Computed values

DFT-PBEsol gives polar orthorhombic (Pca21) Hf0.5Zr0.5O2 with Ce on 6.25% of the cation sites ((111) film at -1% biaxial strain, one quasi-random Hf15Zr15Ce2O64 cell, uniform polarization reversal through the tetragonal structure) (remark: the same calculation in r2SCAN+rVV10 missed its lab check; real films switch at far lower fields) an E_c,int from the path's maximum slope, forward direction of 10.5 MV/cm and an ideal coercive field from the steepest point of the switching energy profile, backward of 11.2 MV/cm. DFT-r2SCAN predicts that a Zn atom (with a share of the trapped electrons; neighbours O at 1.93, 2.05 and 2.25 Å; nearest metal Ga at 2.41 Å; 4.02 Å from the defect) at interstitial H (charge -1; as a hydroxyl; nearest metals Zn at 2.3 Å, Zn at 2.3 Å, Ga at 2.5 Å, Ga at 2.8 Å and In at 3.0 Å) in amorphous phase of In-Ga-Zn-O with 1:1:2 cation stoichiometry (remark: such values missed their lab check; a learned potential made the glass; metals trap two of the electrons, and in HSE06 such forms are almost never as stable as charge +1) has a ⁶⁷Zn C_Q of 29.6 MHz and an EFG asymmetry parameter η of 0.80. r2SCAN+rVV10 with PBEsol's Born charges and ε∞ gives a (110)-oriented SrTiO3/LaAlO3 perovskite superlattice (1 and 1 cation planes in turn, stress-free, space group Pmma, pseudocubic axes a ≤ b, single domain at 0 K and fixed strain) (remark: this method missed its lab check; omits the quantum motion that keeps real SrTiO3 non-polar) a static relative permittivity ε_r (lowest principal value) of 25.3, a second-largest principal static dielectric constant of 46.8 and a maximum principal static relative permittivity of 49.0. r2SCAN+rVV10 predicts that dichlorobis(cyclopentadienyl)hafnium adsorbed on clean TiN(100) (simulation cell cross-section 1.16 nm²) has a change in the cell's dipole moment on adsorption (positive if its positive end points outward) of 0.16 e Å, a Φ(with adsorbate) − Φ(without adsorbate) of -0.26 eV, a zero-point energy correction to the adsorption energy of -0.04 eV and an adsorption entropy ΔS_ads at 250 °C and 1 bar, harmonic approximation of -182 J/(mol K). optB88-vdW//r2SCAN+rVV10 predicts that Ge2H6 adsorbed on Si(100) (2×1) reconstructed surface with every dimer atom capped by one H (simulation cell cross-section 1.18 nm²) (remark: not checked against measurements) has an energy of molecular adsorption, with negative values meaning bound of -0.46 eV. r2SCAN-D4//ωB97X-D3(BJ) predicts that the gas-phase dissociative electron attachment e⁻ + MoO2(acac) → MoO(acac)⁻ + O (acac: acetylacetonato) (remark: not checked against measurements) has a thermochemical threshold E_th(0 K) of 5.59 eV. DFT-r2SCAN gives an O atom (bonded to 1 In and 3 Zn; 3.37 Å from the defect) at interstitial H (charge +1; as a hydroxyl; nearest metals Zn at 2.1 Å, Zn at 2.4 Å, In at 2.6 Å, In at 2.7 Å and Zn at 2.7 Å) in amorphous In-Zn oxide (In:Zn = 1:3) (remark: such values missed their lab check; a learned potential made the glass; includes a lasting rearrangement of the glass) a nuclear quadrupole coupling constant C_Q of ¹⁷O of -2.14 MHz and an EFG asymmetry parameter η of 0.46. r2SCAN ΔSCF on r2SCAN+rVV10 geometries gives an F atom (bonded to 2 Hf of the surface) of reacted F2 (split into 2 × F (on Hf)) on surface-fluorinated (-111)-oriented monoclinic HfO2 (fluorine areal density 18.3 nm⁻²) (surface concentration Γ = 0.76 nm⁻²) (remark: its lab check passed, but had no case like this; the surface is metastable, as it has a lower form; other products may be lower) a F 1s core-electron binding energy (CEBE) from the adsorbate-free substrate's vacuum level on a scale anchored to one measured line of 692.68 eV.